DFT results

Within r2SCAN+rVV10, KLiY2Se4 (Cmcm) is found to have a zz component of the K electric-field-gradient tensor in its principal axis system of 0.88 ×10²¹ V/m², an electric field gradient asymmetry η at the potassium nucleus of 0.00, an unsigned quadrupole coupling constant (QCC) of K of 1.29 MHz, a highest pure quadrupole resonance frequency of potassium of 0.645 MHz, a zz component of the Li electric-field-gradient tensor in its principal axis system of -0.064 ×10²¹ V/m² and an electric field gradient asymmetry η at the lithium nucleus of 0.83. Ag₂AuCu₂Zn₂ (C2/m) was studied in r²SCAN, where its zz component of the Zn electric-field-gradient tensor in its principal axis system equals 1.93 ×10²¹ V/m², its electric field gradient asymmetry η at the zinc nucleus equals 0.43, its unsigned quadrupole coupling constant (QCC) of Zn equals 5.70 MHz and its highest pure quadrupole resonance frequency of zinc equals 1.65 MHz. Within r²SCAN, Ag₄Au₄Sb (I4/mmm) is found to have a zz component of the Ag electric-field-gradient tensor in its principal axis system of 1.61 ×10²¹ V/m², an electric field gradient asymmetry η at the silver nucleus of 0.64, a zz component of the Sb electric-field-gradient tensor in its principal axis system of -14.3 ×10²¹ V/m², an electric field gradient asymmetry η at the antimony nucleus of 0.00, an unsigned quadrupole coupling constant (QCC) of Sb of 187 MHz and a highest pure quadrupole resonance frequency of antimony of 56.1 MHz. Within r²SCAN, Ag₂Al₄Mg₃ (C2/m) is found to have a zz component of the Ag electric-field-gradient tensor in its principal axis system of 2.64 ×10²¹ V/m² and an electric field gradient asymmetry η at the silver nucleus of 0.71. Within r²SCAN, AgCu₄Zn₂ (Immm) is found to have a zz component of the Ag electric-field-gradient tensor in its principal axis system of 5.57 ×10²¹ V/m², an electric field gradient asymmetry η at the silver nucleus of 0.70, a zz component of the Zn electric-field-gradient tensor in its principal axis system of 3.63 ×10²¹ V/m², an electric field gradient asymmetry η at the zinc nucleus of 0.39, an unsigned quadrupole coupling constant (QCC) of Zn of 10.7 MHz and a highest pure quadrupole resonance frequency of zinc of 3.12 MHz. Ca3RhC4 (C2/m) was studied in r²SCAN, where its zz component of the Rh electric-field-gradient tensor in its principal axis system equals -19.1 ×10²¹ V/m² and its electric field gradient asymmetry η at the rhodium nucleus equals 0.28. Within r²SCAN, AlCeIr (Pnma) is found to have a zz component of the Al electric-field-gradient tensor in its principal axis system of -1.32 ×10²¹ V/m², an electric field gradient asymmetry η at the aluminum nucleus of 0.12, an unsigned quadrupole coupling constant (QCC) of Al of 4.69 MHz and a highest pure quadrupole resonance frequency of aluminum of 1.40 MHz. Ni2AlO2(BO3) (Pbam) was studied in r2SCAN+U, where its zz component of the Al electric-field-gradient tensor in its principal axis system equals 2.03 ×10²¹ V/m², its electric field gradient asymmetry η at the aluminum nucleus equals 0.83, its unsigned quadrupole coupling constant (QCC) of Al equals 7.20 MHz, its highest pure quadrupole resonance frequency of aluminum equals 1.96 MHz, its zz component of the B electric-field-gradient tensor in its principal axis system equals 2.66 ×10²¹ V/m² and its electric field gradient asymmetry η at the boron nucleus equals 0.05. Al₂FePd (P4/mmm) was studied in r²SCAN, where its zz component of the Al electric-field-gradient tensor in its principal axis system equals 0.34 ×10²¹ V/m², its electric field gradient asymmetry η at the aluminum nucleus equals 0.00, its unsigned quadrupole coupling constant (QCC) of Al equals 1.22 MHz and its highest pure quadrupole resonance frequency of aluminum equals 0.365 MHz. BaRhZn₂ (R3̄m) was studied in r²SCAN, where its zz component of the Ba electric-field-gradient tensor in its principal axis system equals -15.6 ×10²¹ V/m², its electric field gradient asymmetry η at the barium nucleus equals 0.00, its unsigned quadrupole coupling constant (QCC) of Ba equals 89.0 MHz, its highest pure quadrupole resonance frequency of barium equals 44.5 MHz, its zz component of the Rh electric-field-gradient tensor in its principal axis system equals 3.89 ×10²¹ V/m² and its electric field gradient asymmetry η at the rhodium nucleus equals 0.00. Within r²SCAN, Al₂BaZn (R3̄m) is found to have a zz component of the Ba electric-field-gradient tensor in its principal axis system of -2.20 ×10²¹ V/m², an electric field gradient asymmetry η at the barium nucleus of 0.00, an unsigned quadrupole coupling constant (QCC) of Ba of 12.6 MHz, a highest pure quadrupole resonance frequency of barium of 6.28 MHz, a zz component of the Zn electric-field-gradient tensor in its principal axis system of 3.96 ×10²¹ V/m² and an electric field gradient asymmetry η at the zinc nucleus of 0.00. Within r2SCAN+rVV10, CsGdHgTe₃ (Cmcm) is found to have a zz component of the Cs electric-field-gradient tensor in its principal axis system of 3.01 ×10²¹ V/m², an electric field gradient asymmetry η at the cesium nucleus of 0.17, an unsigned quadrupole coupling constant (QCC) of Cs of 0.250 MHz, a highest pure quadrupole resonance frequency of cesium of 0.053 MHz, a zz component of the Gd electric-field-gradient tensor in its principal axis system of 7.01 ×10²¹ V/m² and an electric field gradient asymmetry η at the gadolinium nucleus of 0.28. Within r2SCAN+U, Cu₂F₆Ni (C2/c) is found to have a zz component of the Cu electric-field-gradient tensor in its principal axis system of -18.9 ×10²¹ V/m², an electric field gradient asymmetry η at the copper nucleus of 0.33, an unsigned quadrupole coupling constant (QCC) of Cu of 100 MHz, a highest pure quadrupole resonance frequency of copper of 51.1 MHz, a zz component of the Ni electric-field-gradient tensor in its principal axis system of 1.14 ×10²¹ V/m² and an electric field gradient asymmetry η at the nickel nucleus of 0.45. F₆MnRbSc (P312) was studied in r2SCAN+U, where its zz component of the F electric-field-gradient tensor in its principal axis system equals 2.78 ×10²¹ V/m² and its electric field gradient asymmetry η at the fluorine nucleus equals 0.81. Within r²SCAN, Sc2RuIn (P4/mmm) is found to have a zz component of the Sc electric-field-gradient tensor in its principal axis system of 1.02 ×10²¹ V/m², an electric field gradient asymmetry η at the scandium nucleus of 0.00, an unsigned quadrupole coupling constant (QCC) of Sc of 5.44 MHz, a highest pure quadrupole resonance frequency of scandium of 1.17 MHz, a zz component of the Ru electric-field-gradient tensor in its principal axis system of 6.14 ×10²¹ V/m² and an electric field gradient asymmetry η at the ruthenium nucleus of 0.00. Within r²SCAN, AuFNi (Pmn2₁) is found to have a zz component of the Ni electric-field-gradient tensor in its principal axis system of 5.09 ×10²¹ V/m², an electric field gradient asymmetry η at the nickel nucleus of 0.51, an unsigned quadrupole coupling constant (QCC) of Ni of 19.9 MHz, a highest pure quadrupole resonance frequency of nickel of 10.4 MHz, a zz component of the F electric-field-gradient tensor in its principal axis system of -9.26 ×10²¹ V/m² and an electric field gradient asymmetry η at the fluorine nucleus of 0.98. Within r²SCAN, Mg₃PtRh₂Y₃ (P6̄2m) is found to have a zz component of the Y electric-field-gradient tensor in its principal axis system of 1.50 ×10²¹ V/m², an electric field gradient asymmetry η at the yttrium nucleus of 0.93, a zz component of the Mg electric-field-gradient tensor in its principal axis system of 0.64 ×10²¹ V/m², an electric field gradient asymmetry η at the magnesium nucleus of 0.93, an unsigned quadrupole coupling constant (QCC) of Mg of 3.09 MHz and a highest pure quadrupole resonance frequency of magnesium of 0.826 MHz. Within r²SCAN, AcCdOP (P4/nmm) is found to have a zz component of the Ac electric-field-gradient tensor in its principal axis system of 25.0 ×10²¹ V/m², an electric field gradient asymmetry η at the actinium nucleus of 0.00, a zz component of the Cd electric-field-gradient tensor in its principal axis system of -1.55 ×10²¹ V/m², an electric field gradient asymmetry η at the cadmium nucleus of 0.00, a zz component of the P electric-field-gradient tensor in its principal axis system of 0.74 ×10²¹ V/m² and an electric field gradient asymmetry η at the phosphorus nucleus of 0.00. GaY₂Zn (P4/mmm) was studied in r²SCAN, where its zz component of the Y electric-field-gradient tensor in its principal axis system equals -0.30 ×10²¹ V/m², its electric field gradient asymmetry η at the yttrium nucleus equals 0.00, its zz component of the Zn electric-field-gradient tensor in its principal axis system equals 2.17 ×10²¹ V/m², its electric field gradient asymmetry η at the zinc nucleus equals 0.00, its unsigned quadrupole coupling constant (QCC) of Zn equals 6.40 MHz and its highest pure quadrupole resonance frequency of zinc equals 1.92 MHz. Bi₃Sc₅ (P6₃/mcm) was studied in r²SCAN, where its zz component of the Bi electric-field-gradient tensor in its principal axis system equals 17.7 ×10²¹ V/m², its electric field gradient asymmetry η at the bismuth nucleus equals 0.36, its unsigned quadrupole coupling constant (QCC) of Bi equals 181 MHz and its highest pure quadrupole resonance frequency of bismuth equals 29.8 MHz. KTlZrS3 (P21/m) was studied in r2SCAN+rVV10, where its zz component of the K electric-field-gradient tensor in its principal axis system equals 1.51 ×10²¹ V/m², its electric field gradient asymmetry η at the potassium nucleus equals 0.87, its unsigned quadrupole coupling constant (QCC) of K equals 2.20 MHz, its highest pure quadrupole resonance frequency of potassium equals 1.23 MHz, its zz component of the Tl electric-field-gradient tensor in its principal axis system equals -11.1 ×10²¹ V/m² and its electric field gradient asymmetry η at the thallium nucleus equals 0.34. MgSO₃·6H₂O (R3) was studied in r2SCAN+rVV10, where its zz component of the Mg electric-field-gradient tensor in its principal axis system equals 0.045 ×10²¹ V/m², its electric field gradient asymmetry η at the magnesium nucleus equals 0.00, its unsigned quadrupole coupling constant (QCC) of Mg equals 0.216 MHz, its highest pure quadrupole resonance frequency of magnesium equals 0.065 MHz, its zz component of the S electric-field-gradient tensor in its principal axis system equals -21.5 ×10²¹ V/m² and its electric field gradient asymmetry η at the sulfur nucleus equals 0.00. Cs₂Li₂Te₄U (C2/m) was studied in r2SCAN+rVV10, where its zz component of the Cs electric-field-gradient tensor in its principal axis system equals -4.67 ×10²¹ V/m², its electric field gradient asymmetry η at the cesium nucleus equals 0.10, its unsigned quadrupole coupling constant (QCC) of Cs equals 0.387 MHz, its highest pure quadrupole resonance frequency of cesium equals 0.083 MHz, its zz component of the Li electric-field-gradient tensor in its principal axis system equals -0.035 ×10²¹ V/m² and its electric field gradient asymmetry η at the lithium nucleus equals 0.51. CaPd₂SbSn (P4/nmm) was studied in r²SCAN, where its zz component of the Sb electric-field-gradient tensor in its principal axis system equals 1.45 ×10²¹ V/m², its electric field gradient asymmetry η at the antimony nucleus equals 0.00, its unsigned quadrupole coupling constant (QCC) of Sb equals 19.1 MHz and its highest pure quadrupole resonance frequency of antimony equals 5.72 MHz.